hybrid DFT (HSE06) gives the complex formed by a P-for-Si substitution and a missing Hf atom in hafnon (hafnium orthosilicate) (energetically preferred configuration in each charge state) (remark: its two charges lie on unlike sites or axes; not checked against measurements) a transition level ε(−/3−) measured from the VBM of 1.89 eV, a pressure coefficient of ε(-1/-3) − E$_V$ of 13 meV/GPa and a pressure coefficient of the energy separation from the (-1/-3) level up to the CBM of 11 meV/GPa.